With BLYP, we obtain for Zn2ZrTi2SnO10 (space group Cm) (remark: doubtful: it includes the strain energy of another functional's geometry) an energy of mixing from Zn2ZrTi3O10 and Zn2ZrSn3O10 in the Cm structure of 23.44 meV/atom.

Calculations on Se substituting for Te (site 2 of 2) in In4SbTe3 (space group I4/mmm) (1 in 12) with r2SCAN+D3(BJ)-ATM+SOC yield a density of states within about 0.4 eV of the Fermi level of 0.335 states/eV per atom.

With r2SCAN meta-GGA, we obtain for Cd incorporated on the Zn sublattice (Cd_Zn) in Ba3Mg2Zn (space group P4/mmm) (1-in-4 replacement) a density of states within about 0.4 eV of the Fermi level of 0.886 states/eV per atom.

With Stillinger-Weber (force field), we obtain for ordered Hg0.5Zn0.5Se (space group I-42d) a shear modulus (Hill average) of 22.60 GPa, a Young's modulus (Hill average) of 60.07 GPa, an elastic constant C11 of 81.22 GPa, an elastic constant C12 of 43.32 GPa, an elastic constant C13 of 48.24 GPa and an elastic constant C33 of 85.00 GPa.

With HSE06+D3, we obtain for a sheet of ZrPt2S2Se4 (space group Cm) (2 layers) a cleavage energy of 0.31 J/m2.

With DFT-LDA, we obtain for neutral antisite W on the Li sublattice (W_Li) in α-LiNbWO6 (pure-element reservoirs, 36-atom supercell) (remark: doubtful: it includes the strain energy of another functional's geometry) a formation energy of 2.96 eV.

Calculations on CsKNiCl5 (space group Imm2) with r2SCAN meta-GGA yield an electron effective mass of 2.69 m_e.

With rigid-ion Morse (force field), we obtain for the SnO2 (001) surface (space group Pnma) (d_slab = 5.6 Å) a surface energy of 1.36 J/m2.

With DFT-LDA, we obtain for Sn incorporated on the Ga sublattice (Sn_Ga) in ScTaGa (space group P4/nmm) (1-in-8 replacement) (remark: doubtful: it includes the strain energy of another functional's geometry) a substitution energy of 0.04 eV.

With r2SCAN meta-GGA, we obtain for the (11-20) surface of ScRu2CoGa4 (space group R-3m) (4.2 Å film) a mean distance to the nearest neighbour of 2.559 Å, a distance between the film's outermost nuclei of 2.789 Å and a shortest distance between two atoms of 2.496 Å.

With r2SCAN meta-GGA, we obtain for neutral antisite Ta on the Nb sublattice (Ta_Nb) in TiTa5Nb2 (space group I4/mmm) (cell size N_atoms = 32) a mean outward shift of the defect site's first shell of neighbours of 0.011 Å and a largest shift of a host atom of 0.032 Å.

With SevenNet-l3i5 (machine-learned potential), we obtain for the Sr3MgIn (010) surface (space group Cmcm) (d_slab = 11.0 Å) a surface energy of 0.06 J/m2.

With GGA-PBEsol, we obtain for the KPF6 (11-20) surface (space group R-3) (d_slab = 3.7 Å) an ionization potential of 8.95 eV.

With GGA-PBEsol, we obtain for the Au6CuAl2 (001) surface (space group Fmmm) (d_slab = 12.4 Å) a surface energy of 1.18 J/m2.

With rVV10, we obtain for a neutral Br-site vacancy (V_Br) in SbSBr (space group C2/m) (pure-element reservoirs, 36-atom supercell) a formation energy of 2.46 eV.

With r2SCAN meta-GGA, we obtain for neutral antisite Cu on the La sublattice (Cu_La) in La2Ir3CuAl4 (space group C222) (pure-element reservoirs, 30-atom supercell) a formation energy of 3.48 eV.

With vdW-DF-cx, we obtain for Pd6Sn2Si (space group P-62m) a density of states within about 0.2 eV of the Fermi level of 0.240 states/eV per atom.

With HSE06 hybrid DFT, we obtain for Ir incorporated on the Rh sublattice (Ir_Rh) in RhSn2 (space group I4/mcm) (1-in-8 replacement) a density of states within about 0.4 eV of the Fermi level of 0.286 states/eV per atom.

With r2SCAN meta-GGA, we obtain for a neutral native Al interstitial (Al_i) in La2AlSi (space group Amm2) (cell size N_atoms = 48) a density of states within about 0.4 eV of the Fermi level of 0.745 states/eV per atom.

With HSE06 hybrid DFT, we obtain for the RhAsTe (100) surface (space group Pca21) (d_slab = 9.2 Å) a calculated smallest direct gap of 0.649 eV.

With MS1, we obtain for Sr4AsP3F4 (space group Cm) (remark: doubtful: it includes the strain energy of another functional's geometry) a formation energy of -2.36 eV/atom.

With HSE06 hybrid DFT, we obtain for the Cs2CaCd2S4 (010) surface (space group C2/m) (d_slab = 6.3 Å) (remark: doubtful: the cell's symmetry or starting geometry may have kept it from a lower structure) an electron affinity of 2.31 eV.

Calculations on the Ti3FeN (110) surface (space group Cmcm) (d_slab = 5.7 Å) with optPBE-vdW yield a work function of 3.28 eV.

Calculations on Ag4SiGeTe6 (space group Cm) with MGGAC (remark: doubtful) yield a hole mass (harmonic mean over directions) of 0.635 m_e.

Calculations on CaZnP (space group C2/m) with HSE06 hybrid DFT yield a formation energy of -0.83 eV/atom.

With r2SCAN meta-GGA, we obtain for TaCoCuAl (space group F-43m) a lattice constant a of 5.958 Å.

Calculations on the La2Ir2Ni (100) surface (space group Immm) (d_slab = 8.5 Å) with r2SCAN meta-GGA yield a work function of 2.64 eV.

With r2SCAN meta-GGA, we obtain for the (110) surface of Zr2PdGa (space group P4/mmm) (6.4 Å film) a calculated band gap of 0.00 eV.

Calculations on the Bi3AsSe3 (010) surface (space group P21/m) (d_slab = 10.5 Å) with vdW-DF3-opt1 yield an electron affinity of 4.69 eV.

With v2-sregTM, we obtain for the Ti2ZnO (001) surface (space group Cmcm) (d_slab = 4.1 Å) a work function of 3.62 eV.

Calculations on the high-pressure UO3 (100) surface (d_slab = 13.0 Å) with PBEsol+D4 (remark: doubtful: it includes the strain energy of another functional's geometry) yield a surface energy of 0.87 J/m2.

Calculations on In incorporated on the Zn sublattice (In_Zn) in Sr2ZnNSb (space group P21/m) (1-in-8 replacement) with MACE-MPA-0 (machine-learned potential) yield a substitution energy of 0.86 eV.